First-principles data

Ti₃AsN (131) surface (space group Cmcm, no. 63) by r2SCAN → surface energy 1.76 J/m2
ScHfRh2 (space group Fm-3m), (211) surface by r2SCAN → surface energy 1.79 J/m2
rock-salt ZnO (311) surface (space group Fm-3m, no. 225) by r2SCAN → surface energy 1.18 J/m2
PtAgBi₂ (0001) surface (space group P-3m1, no. 164) by r2SCAN+rVV10 → surface energy 0.89 J/m2
TiTa2N (space group P4/nmm), (001) surface by r2SCAN → surface energy 2.17 J/m2
Nb₆RhPd (111) surface (space group Pm-3, no. 200) by r2SCAN → surface energy 2.55 J/m2
ZrGe2O6 (space group P42/mnm), (101) surface by r2SCAN → surface energy 0.59 J/m2
Zr₅Al₃N (10-10) surface (space group P6₃/mcm, no. 193) by PBEsol → surface energy 1.80 J/m2
SrNb₂O₄ (010) surface (space group Pbcm, no. 57) by r2SCAN → surface energy 1.17 J/m2
L11 PdAg (01-12) surface (space group R-3m, no. 166) by r2SCAN+rVV10 → surface energy 1.53 J/m2
La₅Si₃O₁₃ (0001) surface (space group P6₃/m, no. 176) by r2SCAN → surface energy 0.75 J/m2
Ba₃Sn₂ (102) surface (space group P4₃2₁2, no. 96) by r2SCAN+rVV10 → surface energy 0.60 J/m2
Be₂SnGeP₄ (114) surface (space group I-4, no. 82) by r2SCAN (remark: may be polar) → surface energy 1.15 J/m2
Rh3BSb (space group P-1), (001) surface by r2SCAN → surface energy 1.20 J/m2
Ag2MgGeTe4 (space group I-4), (114) surface by r2SCAN → surface energy 0.34 J/m2
Cu7Au5 (space group C2/m), (311) surface by r2SCAN → surface energy 1.17 J/m2
Sc₂TiO₅ (011) surface (space group Cmcm, no. 63) by r2SCAN → surface energy 1.05 J/m2
Li₂PrGe₂ (001) surface (space group I4/mmm, no. 139) by r2SCAN → surface energy 0.96 J/m2
Ti₃TaN (100) surface (space group Pm-3m, no. 221) by r2SCAN+rVV10 → surface energy 2.29 J/m2
alpha-CoV₂O₆ (201) surface (space group C2/m, no. 12) by r2SCAN+U+rVV10 → surface energy 0.79 J/m2
V₃C₂ (001) surface (space group Cmcm, no. 63) by r2SCAN+rVV10 → surface energy 2.97 J/m2
Nb₂C (001) surface (space group Pnma, no. 62) by r2SCAN → surface energy 3.21 J/m2
InSn4Bi (space group C2/m), (010) surface by r2SCAN (remark: perhaps lowered by a distortion) → surface energy 0.27 J/m2
Cr2O(PO4) (space group C2/c), (010) surface by r2SCAN+U+rVV10 (remark: perhaps lowered by a distortion) → surface energy 1.41 J/m2
ordered CdTe₀.₂Se₀.₈ (010) surface (space group Imm2, no. 44) by r2SCAN+rVV10 → surface energy 0.43 J/m2
orthorhombic CaBi₂Nb₂O₉ (111) surface by r2SCAN → surface energy 0.92 J/m2
Ti3P-type Ta₃Si (110) surface by PBEsol → surface energy 2.52 J/m2
(XeF₂)(IF₅) (space group I4/m, no. 87), (123) surface plane by r2SCAN+rVV10 → surface energy 0.18 J/m2
FeCo₃Al₂ (10-12) surface (space group P-3m1, no. 164) by r2SCAN → surface energy 2.39 J/m2
B2 LaTl (211) surface by r2SCAN → surface energy 0.80 J/m2
Fe₆AlSn (100) surface (space group P4/mmm, no. 123) by r2SCAN → surface energy 1.95 J/m2
TiTaAl₆ (113) surface (space group P4/mmm, no. 123) by r2SCAN → surface energy 1.92 J/m2